DFT results

rhombohedral ordered Mg₀.₅Zn₀.₅GeO₃ (R3, rhombohedral), neutral V(Mg), 40-site supercell; PBE; net spin magnetic moment per cell: 2 Bohr magnetons; largest single-site spin moment (m_max): 0.157 Bohr magnetons
rhombohedral CuGaS₂ (copper gallium sulfide) (R-3m, rhombohedral), neutral Oᵢ, 28-site supercell; LDA; D(E) averaged from about 0.4 eV below to about 0.4 eV above EF: 0.196 states/eV per atom
trigonal ordered Ga₀.₅Al₀.₅P₀.₅Sb₀.₅ (11-20) (P3m1, trigonal), slab thickness = 4.1 Å; PBEsol; nearest-neighbor distance averaged over all atoms: 2.376 angstrom; slab thickness between the outermost nuclei: 3.005 angstrom; min. internuclear distance: 2.288 angstrom
β-silicon nitride, C(N) (site 2 of 2), sublattice concentration 1/16; r2SCAN; net spin magnetic moment per cell: 0.999 Bohr magnetons; largest single-site spin moment (m_max): 0.387 Bohr magnetons
monoclinic TiTlPSe₅ (C2/m, monoclinic); PBE; ΔHf: -0.58 eV per atom
rhombohedral ordered CdGe₀.₅Si₀.₅O₃ (R3, rhombohedral); SevenNet-0 (machine-learned potential); bulk modulus: 152 GPa
ordered W₀.₅Mo₀.₅Te₂, nanosheet; HSE06@PBE; electron affinity (EA): 3.26 eV
orthorhombic SnO (tin monoxide) (Pmn2₁, orthorhombic), nanosheet, thickness of 2 layers; HSE06@PBE; electron affinity (EA): 2.95 eV [experiment: SnO (P4/nmm): electron affinity 3.8 eV (printed film about 4 nm thick, UPS)]